Computed values

amorphous SiO2 with 4.1 F atoms/nm², surface O atom (bonded to 2 Si, and to Al of the adsorbate; 0.9 Å below the adsorbate-free surface's top heavy atom) beside reacted AlMe2Cl (split into CH3AlCl (on O) and CH3 (on Si)), coverage 0.69 per nm²; PBEsol ΔSCF on r2SCAN+rVV10 geometries (remark: its lab check passed, but had no case like this; one small patch, and a learned potential made the glass; the surface is metastable, as it has a lower form; other products may be lower); O 1s core ionization energy (relative to the vacuum level of the surface with no adsorbate, calibrated using one experimental peak): 539.90 eV; O 1s BE shift from the substrate signal: 1.13 eV